(11$\bar{2}$0) trigonal As1 Ga1 In1 N1 surface (P3m1, no. 156), 3.8 Å thin film
functional: GGA-PBEsol
surface energy σ: 0.5 J/m^2

Zn2SSe (C2)
functional: GGA-PBEsol
calculated band gap E$_{g}$: 1.5 eV

ZrTa2 (I4/mmm), (100) surface, 5.0 Å film
functional: GGA-PBEsol
vacuum work function: 3.6 eV

PtPdSi2 (Pmc21), (010) surface, 12.0 Å film
functional: GGA-PBEsol
mean NN distance: 2.397 Å
vertical distance between the film's topmost and bottommost nuclei: 10.75 Å
shortest interatomic distance d$_{min}$: 2.360 Å

cubic Al6 O13 Sr4 (I$\bar{4}$3m, no. 217)
functional: rigid-ion Morse (force field)
Voigt–Reuss–Hill shear modulus: 19.55 GPa
Hill-averaged Young's modulus: 54.12 GPa
elastic stiffness coefficient c$_{11}$: 103.5 GPa
elastic stiffness coefficient c$_{12}$: 65.23 GPa
elastic stiffness coefficient c$_{44}$: 19.83 GPa
highest phonon frequency at q = 0 for the cell used in the calculation: 857.2 cm^-1

(001) monoclinic Al5 Cd1 surface (P2/m, no. 10), 7.2 Å thin film
functional: WC
D(E) averaged from about 0.2 eV below to about 0.2 eV above E$_{F}$: 0.466 states/eV per atom

(010) monoclinic Ge3 Sn1 surface (P2$_{1}$/m, no. 11), d$_{slab}$ = 8.2 Å, hydrogen termination
functional: r²SCAN
electron affinity (EA): 3.4 eV

(010) orthorhombic Ca2 In1 surface (Pnma, no. 62), 10.6 Å thin film
functional: GGA-PBEsol
mean NN distance: 3.277 Å
vertical distance between the film's topmost and bottommost nuclei: 9.054 Å
shortest interatomic distance d$_{min}$: 3.180 Å